Formula & Symmetry & Case & Method & Remark & Result \\
\hline
Co3Fe & C2/m & +1.2% biaxial strain in the (001) plane & PBEsol & doubtful & energy relative to the unstrained cell 2.869 meV/atom \\
Hf$_5$ZrN$_6$ & P$\bar{6}$2m & +0.75% uniaxial deformation along [0001] & r²SCAN+SOC & - & density of states within about 0.4 eV of the Fermi level 0.255 states/eV per atom \\
Cd$_3$Hg$_3$Se$_2$Te$_4$ & P3m1 & - & PET-MAD-S 1.6 (machine-learned potential) & - & volume 33.2 Å³/atom \\
TaSnPtS$_6$ & P3m1 & external pressure of 2 GPa & rev-vdW-DF2 & - & lattice constant a 3.519 Å; lattice constant c 16.29 Å; density 6.532 g/cm³; mean distance to the nearest neighbour 2.478 Å; shortest distance from Sn to its first shell of neighbours 2.545 Å; longest distance from Sn to its first shell of neighbours 2.547 Å \\